{"formula": "glassy Ge18Si30Te36Se16", "xc": "r2SCAN+rVV10", "remark": "a learned potential made the glass", "density [g/cm³]": 4.308, "Young's modulus [GPa]": 25.5, "mean coordination": 2.94, "mean bond length [Å]": 2.497, "formation energy [eV/atom]": -0.0296}
{"formula": "non-crystalline Fe70Cr9P21", "xc": "DFT-r2SCAN", "remark": "a learned potential made the glass", "density [g/cm³]": 6.969, "mean coordination": 12.2, "mean bond length [Å]": 2.568, "formation energy [eV/atom]": -0.0893}
{"formula": "glassy As11Te14Se75", "xc": "r2SCAN with HSE06's shift", "remark": "a learned potential made the glass", "refractive index at 1550 nm": 3.146}
{"formula": "amorphous As10Sb10Te58Se22", "xc": "r2SCAN+rVV10", "remark": "a learned potential made the glass", "density [g/cm³]": 5.465, "Young's modulus [GPa]": 18.7, "mean coordination": 2.37, "mean bond length [Å]": 2.719, "formation energy [eV/atom]": 0.0409}
{"formula": "glassy Ge13As27Te8Se52", "xc": "DFT-r2SCAN", "remark": "a learned potential made the glass", "static dielectric constant": 10.7}
{"formula": "glassy Ge33Sb28Se23S16", "xc": "r2SCAN with HSE06's shift", "remark": "a learned potential made the glass", "refractive index at 1550 nm": 4.162}
{"formula": "glassy Si0.58Al0.33Sr0.09O1.122N0.415", "xc": "DFT-r2SCAN", "remark": "a learned potential made the glass", "static dielectric constant": 7.82}
{"formula": "glassy Si61N39 (at.%, density 2.618 g/cm³)", "xc": "r2SCAN+rVV10", "remark": "a learned potential made the glass", "Young's modulus [GPa]": 173, "mean coordination": 3.59, "mean bond length [Å]": 1.974, "formation energy [eV/atom]": -0.576, "pressure [GPa]": -4.1}
{"formula": "glassy (SiO2)0.621(B2O3)0.242(BaO)0.137", "xc": "DFT-r2SCAN", "remark": "a learned potential made the glass", "static dielectric constant": 5.05}
{"formula": "melt-quenched amorphous ZnO-doped SiO₂ (14 mol% ZnO)", "xc": "r2SCAN+rVV10", "remark": "a learned potential made the glass", "density [g/cm³]": 2.505, "Young's modulus [GPa]": 66.0, "mean coordination of the cations": 3.94, "mean bond length [Å]": 1.662, "formation energy [eV/atom]": -2.81}
{"formula": "glassy (Al2O3)0.328(La2O3)0.311(HfO2)0.361", "xc": "r2SCAN+rVV10", "remark": "a learned potential made the glass", "density [g/cm³]": 6.029, "Young's modulus [GPa]": 106, "mean coordination of the cations": 5.80, "mean bond length [Å]": 2.194, "formation energy [eV/atom]": -3.56}
{"formula": "glassy (HfO2)0.635(Al2O3)0.176(SiO2)0.188", "xc": "r2SCAN with HSE06's shift", "remark": "a learned potential made the glass", "calculated Tauc gap [eV]": 5.67, "refractive index at 633 nm": 1.883}